First-principles data

- hydroxylated α-Al2O3(0001) (15.3 bridging OH/nm²), surface Al atom (bonded to 5 O; 1.4 Å below the adsorbate-free surface's top heavy atom) beside intact adsorbed AlMe, θ = 0.73 nm⁻²: PBEsol ΔSCF on r2SCAN+rVV10 geometries (remark: its lab check passed, but had no case like this; its calibration, in a metal, may not carry over; at best metastable, as a reacted form is lower; a bond of the surface opens) Al 2p3/2 core ionization energy (relative to the vacuum level of the surface with no adsorbate, calibrated using one experimental peak) 77.68 eV
- pristine RuAl(110), surface Al atom (bonded to 6 Ru and 4 Al, and to Ru of the adsorbate; level with the adsorbate-free surface's top heavy atom; one of 2 alike) beside reacted (benzene)(1,3-cyclohexadiene)ruthenium (split into C12H13Ru (on Al and Ru) and H (on Ru)), θ = 1.00 nm⁻²: RPBE ΔSCF on r2SCAN+rVV10 geometries (remark: its lab check passed, but had no case like this; its calibration, in a metal, may not carry over; other products may be lower) Al 2p3/2 core-level binding energy relative to EF (calibrated against one experimental peak) 72.00 eV
- bare Al(111), surface Al atom (bonded to 6 Al, and to Cl of the adsorbate; 0.6 Å above the adsorbate-free surface's top heavy atom; one of 2 alike) beside the adsorbed product of the step MoCl4* → MoCl3* + Cl* (earlier: MoCl5 dissociates at its bond to Cl), coverage 0.91 per nm²: r2SCAN ΔSCF on r2SCAN+rVV10 geometries (remark: its lab check passed, but had no case like this; the product may have lower forms) Al 2p3/2 core-level binding energy relative to EF (calibrated against one experimental peak) 72.91 eV, EB(Al 2p3/2) − EB(substrate Al 2p3/2) 0.26 eV, Al 2p3/2 XPS shift due to initial-state effects, measured from the substrate's own peak 0.34 eV, ΔBE_final(Al 2p3/2) vs. substrate peak -0.08 eV
- pristine AlN(10-10), surface Al atom (bonded to 3 N, and to O of the adsorbate; level with the adsorbate-free surface's top heavy atom) beside intact adsorbed acetic acid, θ = 1.08 nm⁻²: HSE06 ΔSCF on r2SCAN+rVV10 geometries (remark: its lab check passed, but had no case like this; its calibration, in a metal, may not carry over; at best metastable, as a reacted form is lower) Al 2p3/2 core ionization energy (relative to the vacuum level of the surface with no adsorbate, calibrated using one experimental peak) 77.97 eV
- pristine NiAl(110), surface Al atom (bonded to 6 Ni and 2 Al, and to Cl of the adsorbate; 0.2 Å above the adsorbate-free surface's top heavy atom; one of 2 alike) beside intact adsorbed InCl3, θ = 1.08 nm⁻²: RPBE ΔSCF on r2SCAN+rVV10 geometries (remark: its lab check passed, but had no case like this; its calibration, in a metal, may not carry over) Al 2p3/2 core-level binding energy relative to EF (calibrated against one experimental peak) 72.93 eV
- α-cristobalite SiO2(101) with 4.9 single silanols per nm², Al atom (bonded to C and 2 Cl, and to O of the surface) of intact adsorbed AlMeCl2, coverage 0.61 per nm²: HSE06 ΔSCF on r2SCAN+rVV10 geometries (remark: its lab check passed, but had no case like this; its calibration, in a metal, may not carry over) Al 2p3/2 core ionization energy (relative to the vacuum level of the surface with no adsorbate, calibrated using one experimental peak) 80.19 eV